Simulation summary

Q: What does HSE06 hybrid DFT give for a N substitutional neighboring a Ge substitutional in c-Si (charge 0, spin 1/2, about C3v symmetry, nucleus: Si with 4 Si at 2.35 Å, 3.77 Å from the atom with the most spin, mean of 3 alike) (remark: sensitive to the k-mesh; the isotropic part lacks core polarization)?
A: The isotropic ²⁹Si hyperfine coupling a is -30.3 MHz and the axial ²⁹Si hyperfine coupling b (A∥ = a + 2b) is -3.77 MHz.

Q: What does PBEsol on HSE06 geometries give for a C vacancy neighboring Al replacing Si in 4H-SiC (4H polytype, charge -2, spin 1/2, on the hexagonal site of Si and the quasi-cubic site of C, about Cs symmetry, nucleus: Si with 4 C at 1.87 to 1.90 Å, 3.13 Å from the atom with the most spin, mean of 2 alike) (remark: rough, as it's sensitive to the k-mesh; the isotropic part lacks core polarization)?
A: The isotropic ²⁹Si hyperfine coupling a is -10.2 MHz and the axial ²⁹Si hyperfine coupling b (A∥ = a + 2b) is -2.25 MHz.

Task: estimate the HSE06 hybrid DFT result for a H interstitial neighboring Mg replacing Si in beta-Si₃N₄ (charge 0, spin 1/2, about Cs symmetry, nucleus: Si with 4 N at 1.74 Å, 3.3 Å from the atom with the most spin, mean of 2 alike) (remark: the isotropic part lacks core polarization).
Answer: isotropic ²⁹Si hyperfine coupling a 3.86 MHz and axial ²⁹Si hyperfine coupling b (A∥ = a + 2b) -0.48 MHz

Task: estimate the DD-PBE0 on HSE06 geometries result for Mg replacing Si neighboring C replacing O in alpha-quartz SiO₂ (charge 0, spin 1, about C1 symmetry, nucleus: Si with 4 O at 1.59 to 1.69 Å, 2.75 Å from the atom with the most spin) (remark: the ground state is unsure; the isotropic part lacks core polarization).
Answer: isotropic ²⁹Si hyperfine coupling a -22.4 MHz and axial ²⁹Si hyperfine coupling b (A∥ = a + 2b) -1.80 MHz